First-principles data

Crystal; Symmetry; Case; Theory; Remark; Result
amorphous gallium zinc oxide with an atomic Ga:Zn ratio of 2:1; -; "O atom (bonded to 2 Ga and 1 Zn; 3.03 Å from the defect) at an O vacancy with one H 2.3 Å away (charge -1; as H on metal; the missing O was bonded to 2 Ga and 1 Zn; the metals nearest to the vacant site are Zn at 1.2 Å, Ga at 1.7 Å, Ga at 2.5 Å, Ga at 3.0 Å and Ga at 3.1 Å)"; HSE06 on r2SCAN geometries; "such values missed their lab check; a learned potential made the glass; metals trap two of the electrons"; NQCC C_Q for ¹⁷O 5.74 MHz
GaN (0001) terminated by OH on 75% of the top Ga sites and H2O on the other 25%; -; reaction O-H* + InMe3 → O-InMe2* + CH4 (first ligand exchange), 1.05 nm² cell; transition-state theory on RPBE//r2SCAN+rVV10; "r2SCAN+rVV10 missed its lab check on barriers; other bonds change too; the polar slab has an unscreened field"; "log10 of the reaction rate per free site in s⁻¹ from the gas at 1 Torr and 200 °C -7.3; log10 of the reaction rate per free site in s⁻¹ from the gas at 1 Torr and 300 °C -6.1; log10 of the reaction rate per free site in s⁻¹ from the gas at 1 Torr and 400 °C -5.3"
monoclinic (P21/c) Hf0.5Zr0.5O2 with Si on 6.25% of the cation sites and Ce on 6.25% of the cation sites; -; stress-free, one quasi-random Hf14Zr14Si2Ce2O64 cell; HSE; not checked against measurements; orientationally averaged ε∞ 4.35
amorphous indium gallium oxide with an atomic In:Ga ratio of 1:2; -; "O atom (bonded to 2 In and 1 Ga; 2.78 Å from the defect) at an O vacancy (charge +2; the missing O was bonded to 3 In and 1 Ga; nearest metals Ga at 2.3 Å, In at 2.3 Å, In at 2.4 Å, In at 2.7 Å and Ga at 2.9 Å)"; HSE06 on r2SCAN geometries; "such values missed their lab check; a learned potential made the glass"; NQCC C_Q for ¹⁷O 6.56 MHz
amorphous In-Ga-Zn oxide (In:Ga:Zn = 3:2:1); -; "O atom (bonded to 3 In and 1 Ga; 2.67 Å from the defect) at an O vacancy holding two H (charge 0; as two H on metals; the missing O was bonded to 2 In and 1 Ga; nearest metals Ga at 2.0 Å, In at 2.0 Å, In at 2.2 Å, Ga at 3.2 Å and Ga at 3.4 Å)"; r²SCAN; "such values missed their lab check; a learned potential made the glass"; "NQCC C_Q for ¹⁷O 1.55 MHz; EFG asymmetry parameter η 0.13"
m-zirconium dioxide; -; C-C pair (C_{O}–C_{O}), charge +1, spin 1/2, on the O site with 3 Zr at a mean 2.09 Å and the O site with 3 Zr at a mean 2.09 Å, about C1 symmetry, nucleus: Zr with 6 O at 2.04 to 2.29 Å and 1 C at 2.36 Å, 3.27 Å from the atom with the most spin; DD-PBE0 on HSE06 geometries; -; local spin population from Voronoi analysis 0.056 electrons
α-cristobalite SiO2(101) with 4.9 single silanols per nm²; -; "reaction O-V(NMe2)3* → O-VH(NMe2)2* + MeN=CH2 (β-hydride elimination; following O-H* + V(NMe2)4 → O-V(NMe2)3* + HNMe2; the grafted V is bonded to one O of the surface), 1.63 nm² cell"; transition-state theory on ωB97M-V//r2SCAN+rVV10; "not checked against measurements; the products lie above the transition state; the reference surface isn't in its lowest form"; "log10[k(100 °C)/s⁻¹], starting from the first state of the path -14.8; log10[k(200 °C)/s⁻¹], starting from the first state of the path -9.0; log10[k(300 °C)/s⁻¹], starting from the first state of the path -5.3; log10[k(400 °C)/s⁻¹], starting from the first state of the path -2.6"
amorphous gallium zinc oxide with an atomic Ga:Zn ratio of 1:5; -; "O atom (neighbours Ga at 1.86 Å (which has 3 O), Ga at 1.90 Å (4 O), Zn at 2.07 Å (5 O), Zn at 2.46 Å (5 O); 2.83 Å from the defect) at an O vacancy holding one H (charge 0; as H on metal; the missing O was bonded to 1 Ga and 2 Zn; nearest metals Zn at 1.6 Å, Ga at 1.9 Å, Zn at 1.9 Å, Zn at 3.1 Å and Zn at 3.5 Å)"; LAK on r2SCAN geometries; "a learned potential made the glass; it may ionize in a larger cell; this form is never the stable one in HSE06"; "site-projected s spin magnetisation (PAW sphere) 0.007 electrons; spin-up minus spin-down p occupancy of the atom's PAW sphere 0.067 electrons"
the first transition state in the aqueous cleavage of the Si-H bond of Si(OSiH3)2(SiH3)-H (a cluster model of silicon's native oxide) by water (helped by NH3); -; "3 further explicit waters, etchant at 1 mol/L, associative path; at this point: Si-O forms and H transfer"; B3LYP-D4/C-PCM; -; "internuclear distance of the scissile Si–H bond to the leaving group 1.488 Å; imaginary frequency magnitude 796 cm⁻¹; bond-forming Si–O distance 1.898 Å; angle between the forming bond and the leaving-group bond 85 deg"
α-Al2O3; R-3c; Ca on Al's site next to Mg on Al's site, in its lowest form at each charge; HSE; "the supercell may bias an open shell's anisotropy; not checked against measurements"; "CTL (0/-1) referenced to the valence band edge, cell volume changed hydrostatically by -1.5% 1.229 eV; CTL (0/-1) referenced to the valence band edge, cell volume changed hydrostatically by +1.5% 1.310 eV; thermodynamic transition level ε(0/-1) relative to the valence band maximum under -2% biaxial strain in the (001) plane 1.206 eV; thermodynamic transition level ε(0/-1) relative to the valence band maximum under +2% biaxial strain in the (001) plane 1.154 eV; CTL (0/-1) from the valence band edge at -1% strain, [100] uniaxial loading, most favourable orientation 1.269 eV; CTL (0/-1) from the valence band edge at +1% strain, [100] uniaxial loading, most favourable orientation 1.256 eV"
gas-phase dissociative electron attachment e⁻ + SiF3(hmds) → SiF2(hmds)⁻ + F; -; hmds: bis(trimethylsilyl)amido; ωB97M-V//ωB97X-D3(BJ); not checked against measurements; thermochemical threshold at 0 K 4.95 eV
pristine palladium (111) substrate; -; O atom (bonded to 3 Pd of the surface) of adsorbed atomic O, coverage 0.95 per nm²; PBEsol ΔSCF on r2SCAN+rVV10 geometries; -; O 1s core-level binding energy relative to EF (calibrated against one experimental peak) 529.83 eV
CuAl2; I4/mcm; free-standing 1.12 nm thick (101) film, 18 atomic layers, both faces Al-terminated and cut 0.34 Å above the next Cu layer, with 4.3 Cl atoms/nm² adsorbed in an ordered layer on the top face; r²SCAN; this method missed its lab check on elements' work functions; work function Φ averaged over both faces 4.76 eV
NH2/NH-terminated β-Si3N4(0001) (6.0 NH2/nm², 6.0 NH/nm²); -; etch step (*N)2(*NH)Si(CH3) + HF(g) + H2O(g) → (*N)2(*NH)SiF + CH4(g) + H2O(g) (HF replacing CH3, with H2O as the proton's relay), 1.50 nm² cell; transition-state theory on r2SCAN+rVV10; "this method missed its lab check on barriers; a proton is already shared or passed in the adsorbed state"; "common logarithm of the rate coefficient in s⁻¹ for crossing the barrier from the adsorbed state at 25 °C -19.8; common logarithm of the rate coefficient in s⁻¹ for crossing the barrier from the adsorbed state at 250 °C -6.0; common logarithm of the rate coefficient in s⁻¹ for crossing the barrier from the adsorbed state at 600 °C 1.4"
clean CoSi2(111) surface with Si–Co–Si trilayer termination; -; "Cl atom (in Cl2MoO; bonded to Mo) of reacted MoOCl4 (split into Cl2MoO (on Co and Si), Cl (on Si) and Cl (on Co and Si)), coverage 0.91 per nm²"; PBEsol ΔSCF on r2SCAN+rVV10 geometries; "not checked against measurements; other products may be lower"; Cl 2p3/2 binding energy shift relative to Cl bonded to Mo in gas-phase MoOCl4 (work function of the adsorbate-free surface added) -2.72 eV
hydroxylated (001) surface of monoclinic HfO2 with 7.6 bridging OH groups per nm²; -; "band of the Hf-Cl stretch of Cl bonded to Hf (the higher in wavenumber of 2 such; one mode per cell) at the reacting site before the step O-H* + O-HfCl3* → (O)2HfCl2* + HCl (earlier: HfCl4 binds at O-H and loses Cl as HCl; one surface proton had also moved), 1.1 nm² cell"; GGA-PBEsol; such values missed their lab check in r2SCAN+rVV10; harmonic wavenumber 343 cm⁻¹
second transition state in the aqueous cleavage of the Si-O bond of Si(OH)2F-OH by F⁻ with NH4⁺; -; "3 further explicit waters, etchant at 1 mol/L, its parts already together, associative path; at this point: 2 H transfers"; ωB97M-V/SMD//B3LYP-D4; -; "Wiberg bond index of the Si–O bond to the leaving group 0.58; IAO charge on the central Si atom 1.97 e; IAO charge on the leaving O -0.78 e"
amorphous indium zinc oxide with an atomic In:Zn ratio of 5:1; -; "In atom (bonded to 6 O; 2.09 Å from the defect) at an O vacancy (charge +2; the missing O was bonded to 3 In; nearest metals In at 1.9 Å, In at 2.1 Å, In at 3.0 Å, In at 3.6 Å and In at 3.7 Å)"; HSE06 on r2SCAN geometries; "such values missed their lab check, which had only other elements; a learned potential made the glass; includes a lasting rearrangement of the glass"; ¹¹⁵In quadrupolar coupling constant C_Q 186 MHz
non-polar orthorhombic (Pbcn) Hf0.5Zr0.5O2 with Se on 6.25% of the anion sites; -; stress-free, one quasi-random Hf16Zr16O60Se4 cell; r2SCAN+rVV10; -; "effective coordination of Se atoms 3.8; d_mean(Se), bond length 2.644 Å"
the aqueous equilibrium [Mn(C2O4)(H2O)4] + C2O4²⁻ ⇌ [Mn(C2O4)2(H2O)2]²⁻ + 2 H2O; -; ligand, in any protonation state: oxalate; ωB97M-V/SMD//B3LYP-D4 with no outer waters; "this method missed its lab check; the method's mean absolute error on like measurements is 9.3 log units"; "log K for binding at 25 °C 8.7; standard Gibbs free energy change for the reaction at 25 °C -49.7 kJ/mol"
CO on a 2×2 InP(100) surface terminated in P dimers, one H per dimer; -; coverage 0.72 per nm², reacted: its C on 2 P, inserted into a surface bond, and in the surface 1 P-P bond opened; HSE06-D3//r2SCAN+rVV10; "not checked against measurements; other products may be lower"; energy change on reactive adsorption of the gas-phase molecule (negative if exothermic) -0.32 eV
Hf(NMe2)4 adsorbed on AlN(10-10), with one OH on each top Al and one H on each top N; -; coverage 1.08 per nm², intact; rev-vdW-DF2//r2SCAN+rVV10; "not checked against measurements; the surface is metastable, as it has a lower form; at best metastable, as a reacted form is lower in r2SCAN+rVV10"; adsorption energy (negative if bound) -1.11 eV
excess nitrogen atom in a-Ti35Si22N43; -; in one cell, at the highest saddle of the easiest endless path, with nearby atoms Si 1.74, Ti 2.12, Ti 2.19, Ti 2.26, Ti 2.46 Å away, without zero-point energy; r²SCAN; "not checked against measurements; exchange with the host's own atoms wasn't searched, and may be easier; for H in metallic glasses such barriers are mostly above the measured ones; a learned potential made the glass"; "per-atom permeation barrier relative to gaseous N2 -0.06 eV; Ea for diffusion 2.46 eV"
layered hexagonal (held flat) Zn0.67Mg0.33O with In on 4.17% of the cation sites and compensating vacancies on 2.08% of the cation sites; -; stress-free, one quasi-random Zn29Mg16In2O48 cell; HSE06 on r2SCAN+rVV10 geometries; not checked against measurements; total energy difference with respect to the wurtzite phase 38.3 meV per formula unit